DFT results

ωB97M-V//r2SCAN+rVV10 gives the reaction O-H* + Si2Cl6 → O-Si(SiCl3)Cl2* + HCl at a full inhibitor layer of (dimethylamino)trimethylsilane (bound by SiMe3(NMe2) + H* → SiC3H9* + C2H7N; 2.8 per nm²), less one molecule per cell, on amorphous SiO2 with 4.1 OH per nm² (1.45 nm² cell) (remark: not checked against measurements; one patch of a glass that a learned potential made; the slab has a lower form) an energy of the transition state with respect to the separated reactants of 0.69 eV, a surface reaction barrier starting from the adsorbed state of 1.35 eV, a ΔE$_{TS}$ = E$_{TS}$(with inhibitor) − E$_{TS}$(without inhibitor), best site on each surface of 0.67 eV, a ΔE, separated reactants → adsorbed products of -0.35 eV and a ΔE$_{rxn}$ (separated reactants → separated products) of -0.04 eV.